Computed values

interstitial B solute at the (011) twin interface in NiSi with the MnP structure (solute coverage of 1.51 nm⁻²) was studied in RPBE (remark: not checked against measurements), where its segregation energy relative to the equivalent site in bulk NiSi (negative if bound), most stable site equals -0.45 eV.